DFT (r2SCAN) run on La₄RhPt₂ (C2/m) finished: real part ε_1 of the complex permittivity for 633 nm light = 0.61, imaginary permittivity ε″ at 633 nm = 15
DFT (r2SCAN) run on CrPd3Cu (C2/c) finished: mean Bader charge on chromium atoms = 0.99 e, mean Bader charge on palladium atoms = -0.38 e, mean Bader charge on copper atoms = 0.14 e
DFT (r2SCAN) run on KCuF₅ (Immm) finished: per-atom electron population of the occupied K(3p) states = 6.0, occupied K 3p band center relative to the valence band maximum = -9.26 eV, per-atom electron population of the occupied Cu(3d) states = 8.6, occupied Cu 3d band center relative to the valence band maximum = -3.97 eV, per-atom electron population of the occupied F(2p) states = 5.5, occupied F 2p band center relative to the valence band maximum = -1.78 eV
DFT (r2SCAN) run on CaCoNiAs2 (I-4m2) finished: elastic stiffness constant C11 = 191 GPa, elastic stiffness constant C12 = 43.4 GPa, elastic stiffness constant C13 = 60.7 GPa, elastic stiffness constant C33 = 101 GPa, elastic stiffness constant C44 = 63.4 GPa, elastic stiffness constant C66 = 53.3 GPa
r2SCAN+rVV10 run on Y6PtTe2 (P-62m) finished: nearest-neighbour Y–Pt distance = 2.85 Å, nearest-neighbour Y–Te distance = 3.23 Å
DFT (r2SCAN) run on La3Mg4Rh4 (Immm) finished: C_abs/V of a small sphere in water (400–700 nm) = 16 μm²/μm³, C_abs/V of a small sphere in water (700–1350 nm) = 4.9 μm²/μm³
DFT (r2SCAN) run on Cm2SiO4(CO3) (P-1) finished: Bader basin volume averaged over Cm sites = 16.6 Å3, mean Bader basin volume V_Bader of Si = 2.8 Å3, mean Bader basin volume V_Bader of C = 2.7 Å3, mean Bader basin volume V_Bader of O = 13.5 Å3
DFT (r2SCAN) run on Hf6RhSe2 (P-62m) finished: calculated band gap with SOC = 0.00 eV